Simulation summary

Q: What does r2SCAN give for an In atom (with a share of the trapped electrons; neighbours O at 2.07, 2.28, 2.29 and 2.37 Å; nearest metal Zn at 2.73 Å; 2.83 Å from the defect) at interstitial H (charge -1; as a hydroxyl; nearest metals Zn at 2.4 Å, Ga at 2.4 Å, Ga at 2.5 Å, Ga at 2.6 Å and In at 2.7 Å) in a-InGaZnO₄ at a low density of 5.53 g/cm³ (remark: such values missed their lab check, which had only other elements; a learned potential made the glass; metals trap two of the electrons, and in HSE06 such forms are almost never as stable as charge +1; includes a lasting rearrangement of the glass)?
A: The C_Q (e²qQ/h) of ¹¹⁵In is -341 MHz and the EFG tensor asymmetry is 0.23.